Calculations on orthorhombic barium strontium nickel hydride BaSrNiH$_4$ [Cmcm, no. 63] with DFT (LDA) (remark: doubtful: it includes the strain energy of another functional's geometry) yield a ΔE$_f$ of -0.5 eV/atom.
With DFT-PBEsol, we obtain for Sc8Au6InSn [C2/m] a ΔE$_f$ of -0.8 eV/atom.
Calculations on rhombohedral TcCl$_3$ (technetium trichloride) [R$\bar{3}$m, no. 166] with rVV10 yield a ΔE$_f$ of -0.9 eV/atom.
With MS1, we obtain for triclinic tantalum molybdenum selenide TaMo$_4$Se$_{10}$ [P1, no. 1] (remark: doubtful: it includes the strain energy of another functional's geometry) a ΔE$_f$ of -0.6 eV/atom.
With DFT (r2SCAN), we obtain for La4InTe3 [I4/mmm] a ΔE$_f$ of -1.6 eV/atom.
Calculations on BaSr2RhO5 [Immm] with DFT-PBEsol (remark: doubtful) yield a ΔE$_f$ of -2.2 eV/atom.
With DFT (r2SCAN), we obtain for trigonal magnesium iridium antimonide Mg$_2$Ir$_3$Sb [P$\bar{3}$m1, no. 164] a ΔE$_f$ of -0.4 eV/atom.
With DFT (LDA), we obtain for monoclinic Sc$_3$PTe [P2$_1$/m, no. 11] (remark: doubtful: it includes the strain energy of another functional's geometry) a ΔE$_f$ of -1.2 eV/atom.
Calculations on monoclinic ordered ZrSe$_{0.5}$TeS$_{0.5}$ [Cm, no. 8] with vdW-DF-cx (remark: doubtful: it includes the strain energy of another functional's geometry) yield a ΔE$_f$ of -1.3 eV/atom.
With DFT (r2SCAN), we obtain for triclinic Cd$_2$AgLi$_3$Ge$_2$Se$_6$Te$_2$ [P1, no. 1] a ΔE$_f$ of -0.7 eV/atom.
With DFT-PBEsol, we obtain for Y2FeRu3As2P2 [C2] a ΔE$_f$ of -0.9 eV/atom.
Calculations on orthorhombic zirconium chromium nitride Zr$_2$CrN$_3$ [Immm, no. 71] with hybrid DFT (HSE06) (remark: doubtful: it includes the strain energy of another functional's geometry) yield a ΔE$_f$ of -1.4 eV/atom.
Calculations on tetragonal tantalum niobium tungsten carbide Ta$_2$NbWC$_4$ [P4mm, no. 99] with hybrid DFT (HSE06) (remark: doubtful: it includes the strain energy of another functional's geometry) yield a ΔE$_f$ of -0.5 eV/atom.
With WC, we obtain for rhombohedral Pd$_3$NiGa$_4$ intermetallic [R3, no. 146] a ΔE$_f$ of -0.6 eV/atom.
Calculations on Nb4SnAuC2 [C2/m] with DFT (r2SCAN) yield a ΔE$_f$ of -0.6 eV/atom.
With hybrid DFT (HSE06), we obtain for monoclinic ordered CsK$_{0.5}$Rb$_{0.5}$Te$_3$ [Cm, no. 8] a ΔE$_f$ of -0.8 eV/atom.